Calculated properties

According to GGA-PBEsol, the In_Ge defect (site 5 of 5) in Ge₅Si₇ (P1) (1/10 substitution) (remark: doubtful) has a substitution energy of 1.16 eV. At the GGA-PBE level, the Mo_W defect (next to 1 Ge and 9 Si) in W₃GeSi₅ (Fmm2) (1/9 substitution) (remark: doubtful: it includes the strain energy of another functional's geometry) shows a substitution energy of -0.49 eV. According to LDA, Br substituting for Cl (next to 2 K and 4 Rb) in K2RbCl3 (I4/mmm) (1 in 15) (remark: doubtful: it includes the strain energy of another functional's geometry) has a substitution energy of 0.36 eV. At the GGA-PBEsol level, the Ga_Al defect in MgAlB₄ (Immm) (1/4 substitution) shows a substitution energy of 1.33 eV. According to GGA-PBE, In substituting for Ge in Si7Ge (Cm) (1 in 4) has a substitution energy of 1.24 eV. According to LDA, Se substituting for S (4-fold site) in KCu4S3 (P4/mmm) (1 in 12) (remark: doubtful: it includes the strain energy of another functional's geometry) has a substitution energy of 0.53 eV. According to GGA-PBEsol, the Ta_Zr defect in ZrTiSi₄ (F222) (1/6 substitution) has a substitution energy of 0.02 eV. According to LAK, the Hf_Ti defect in TiN (1/16 substitution) (remark: doubtful: it includes the strain energy of another functional's geometry) has a substitution energy of 0.09 eV.